ωB97M-V//ωB97X-D3(BJ) predicts that gaseous CH3NC(CH3)NCH2 (remark: not checked against measurements) has an adiabatic electron affinity E_ea of 0.12 eV.
PBE0-D3(BJ)//ωB97X-D3(BJ) predicts that gaseous S2F2 (name: disulfur difluoride) (remark: this method's mean absolute error is over its lab check's limit) has an adiabatic electron affinity E_ea of 1.38 eV.
ωB97M-V//ωB97X-D3(BJ) predicts that gaseous CoF(CO) (name: carbonylfluorocobalt) (remark: not checked against measurements; spin-contaminated) has an adiabatic electron affinity E_ea of 1.43 eV.
B2GP-PLYP-D3(BJ)//ωB97X-D3(BJ) predicts that gaseous HfF4(thf) (name: tetrafluoro(tetrahydrofuran)hafnium) (remark: not checked against measurements; the ion is at best metastable; a dipole-bound anion wouldn't show in this basis) has an adiabatic electron affinity E_ea of -0.42 eV.
ωB97M-V//ωB97X-D3(BJ) predicts that gaseous C7H4N (SMILES N#Cc1cc[c]cc1) (remark: not checked against measurements) has an adiabatic electron affinity E_ea of 1.82 eV.
B2GP-PLYP-D3(BJ)//ωB97X-D3(BJ) predicts that gaseous CF3SO3H (name: trifluoromethanesulfonic acid) (remark: not checked against measurements) has an adiabatic electron affinity (anion is a weakly bound complex of fragments) of 1.86 eV and a vertical electron detachment energy of the weakly bound anionic fragment complex of 5.24 eV.
ωB97M-V//ωB97X-D3(BJ) predicts that gaseous Zr(CH2SiMe3)Cl2 (name: dichloro(trimethylsilylmethyl)zirconium) (remark: not checked against measurements; a ground state's spin is unsure) has an adiabatic electron affinity E_ea of 1.20 eV.
r2SCAN-D4//ωB97X-D3(BJ) predicts that gaseous Si(tBu)F3 (name: (tert-butyl)trifluorosilane) (remark: this method's mean absolute error is over its lab check's limit; the ion is at best metastable; a dipole-bound anion wouldn't show in this basis) has an adiabatic electron affinity E_ea of -0.69 eV.
r2SCAN-D4//ωB97X-D3(BJ) predicts that gaseous TeO2F (name: fluorodioxotellurium) (remark: this method's mean absolute error is over its lab check's limit) has an adiabatic electron affinity E_ea of 4.18 eV.
r2SCAN-D4//ωB97X-D3(BJ) gives gaseous dmp (name: 3-dimethylaminopropyl radical) (remark: this method's mean absolute error is over its lab check's limit) an adiabatic electron affinity E_ea of -0.13 eV.
CCSD(T)//ωB97X-D3(BJ) predicts that gaseous Me-amd (name: the neutral radical of the N,N'-dimethylacetamidinato ligand) has an adiabatic electron affinity E_ea of 1.75 eV.
CCSD(T)//ωB97X-D3(BJ) predicts that gaseous BMe2(NSi2H6) (name: (disilylamino)dimethylborane) (remark: not checked against measurements; the ion is at best metastable) has an adiabatic electron affinity E_ea of -0.77 eV and an E(neutral) − E(anion) at the anion's equilibrium geometry of 0.77 eV.